{"formula": "Al4 As1 In2 Sb5", "sg": "P1", "case": "neutral Sb-on-In antisite (Sb_{In}) (next to 1 As and 3 Sb), 24 atoms/cell", "xc": "TM", "calculated energy gap between occupied and unoccupied states [eV]": 0.033}
{"formula": "In7N2P3As2", "sg": "Cm", "case": "Sn substituting for As (site 1 of 2), 25% Sn", "xc": "HSE06", "calculated energy gap between occupied and unoccupied states [eV]": 0.000}
{"formula": "Ge2 S1 Sb4 Te7", "sg": "Cm", "case": "neutral Te monovacancy (V_{Te}) (site 3 of 7), 42 atoms/cell", "xc": "HISS+SOC", "calculated energy gap between occupied and unoccupied states [eV]": 0.120}
{"formula": "Al3 As1 Ga1 P3", "sg": "Amm2", "case": "neutral As-on-Al antisite (As_{Al}) (next to 4 P), 32 atoms/cell", "xc": "PBEsol", "calculated energy gap between occupied and unoccupied states [eV]": 0.181}
{"formula": "K2Li2RhO4 (potassium lithium rhodium oxide)", "sg": "C2/m", "xc": "HSE06", "calculated energy gap between occupied and unoccupied states [eV]": 1.163, "maximum atom-resolved spin moment [μB]": 0.638}
{"formula": "HfTi7Al2N6 (hafnium titanium aluminum nitride)", "sg": "P3m1", "case": "C substitutional on N (C_{N}) (site 2 of 6), 4.17% C doping", "xc": "HSE06", "calculated energy gap between occupied and unoccupied states [eV]": 0.000, "maximum atom-resolved spin moment [μB]": 0.057}
{"formula": "Al3 As2 In1 Sb2", "sg": "R3m", "case": "neutral Sb-on-Al antisite (Sb_{Al}) (next to 1 As and 3 Sb), 32 atoms/cell", "xc": "HSE06", "calculated energy gap between occupied and unoccupied states [eV]": 0.000}
{"formula": "HfSeH2", "sg": "R3m", "case": "neutral H vacancy (site 1 of 2), 32-atom cell", "xc": "LDA", "calculated energy gap between occupied and unoccupied states [eV]": 0.000}
{"formula": "AgAlSnSe4 (silver aluminum tin selenide)", "sg": "Imma", "xc": "LDA", "calculated energy gap between occupied and unoccupied states [eV]": 0.000}
{"formula": "Ag1 Na2 O4 P1", "sg": "I-42m", "case": "neutral P monovacancy (V_{P}), 32 atoms/cell", "xc": "DD-r2SCANH", "calculated energy gap between occupied and unoccupied states [eV]": 2.990, "net magnetic moment of the simulation cell (spin only) [μB]": 1, "maximum atom-resolved spin moment [μB]": 0.573}
{"formula": "β-LiFePO4", "case": "Cr substitutional on Fe (Cr_{Fe}), site fraction 1/4", "xc": "HSE06", "calculated energy gap between occupied and unoccupied states [eV]": 3.010, "net magnetic moment of the simulation cell (spin only) [μB]": 16, "maximum atom-resolved spin moment [μB]": 3.591}
{"formula": "LiTaIrAl intermetallic", "sg": "F-43m", "case": "neutral Ta-on-Li antisite (Ta_{Li}), 32 atoms/cell", "xc": "DD-r2SCANH", "remark": "doubtful: the k-mesh, or the interpolation on it, may be too coarse", "calculated energy gap between occupied and unoccupied states [eV]": 0.127}
{"formula": "As1 Ga4 N1 P2", "sg": "Pm", "case": "neutral As-on-P antisite (As_{P}) (site 2 of 2), 32 atoms/cell", "xc": "HSE06", "calculated energy gap between occupied and unoccupied states [eV]": 0.067}
{"formula": "Sn2Si5 (tin silicide)", "sg": "C2/m", "case": "neutral Si monovacancy (V_{Si}) (site 2 of 5), 42 atoms/cell", "xc": "r²SCAN", "calculated energy gap between occupied and unoccupied states [eV]": 0.000}
{"formula": "As3 Ga4 In3 P4", "sg": "R3m", "case": "neutral In monovacancy (V_{In}) (next to 3 As and 1 P), 42 atoms/cell", "xc": "r²SCAN", "calculated energy gap between occupied and unoccupied states [eV]": 0.000}
{"formula": "NbTe4", "sg": "C2/c", "xc": "MS0", "calculated energy gap between occupied and unoccupied states [eV]": 0.000}
{"formula": "HgCN2", "sg": "P21/c", "case": "Bi substituting for Hg, 1 in 8", "xc": "HSE06", "calculated energy gap between occupied and unoccupied states [eV]": 0.000}
{"formula": "Mo2 S3 Se3 Ti1", "sg": "Cm", "case": "Bi substitutional on S (Bi_{S}) (next to 1 Mo and 2 Ti), site fraction 1/9", "xc": "SCAN+rVV10", "remark": "doubtful: a missing or small moment may come from starting with too little spin, or none", "calculated energy gap between occupied and unoccupied states [eV]": 0.000}
{"formula": "stannite-type Cu2ZnGeSe4", "xc": "r2SCAN0", "calculated energy gap between occupied and unoccupied states [eV]": 1.661}
{"formula": "ordered PbSe0.5Te0.5", "sg": "Pm", "case": "As substitutional on Te (As_{Te}) (site 3 of 3), site fraction 1/6", "xc": "SOGGA", "calculated energy gap between occupied and unoccupied states [eV]": 0.000}
{"formula": "As1 Ca1 Se3", "sg": "P1", "case": "Cl substitutional on Se (Cl_{Se}) (site 4 of 6), site fraction 1/18", "xc": "r²SCAN", "calculated energy gap between occupied and unoccupied states [eV]": 0.000}
{"formula": "wolframite NiWO4", "case": "Hf substitutional on W (Hf_{W}), site fraction 1/4", "xc": "BEEF-vdW", "remark": "not the ground state", "calculated energy gap between occupied and unoccupied states [eV]": 0.000}
{"formula": "Mo3Te4", "sg": "R-3", "xc": "TM", "remark": "doubtful: the k-points may have missed a band edge, or a crossing of bands", "calculated energy gap between occupied and unoccupied states [eV]": 0.053}
{"formula": "Ir8SnP23 (iridium tin phosphide)", "sg": "Pm", "xc": "LDA", "calculated energy gap between occupied and unoccupied states [eV]": 0.000}